First-principles data

Formula, Space group, Functional, Result
beta-metaboric acid, -, HSE06, calculated bandgap energy 8.53 eV
V2Ba3Se8, No. 166, r²SCAN+rVV10, elastic constant C11 55.8 GPa; elastic constant C12 29.8 GPa; elastic constant C13 24.2 GPa; elastic constant C33 88.0 GPa; elastic constant C44 13.4 GPa; elastic constant C14 2.2 GPa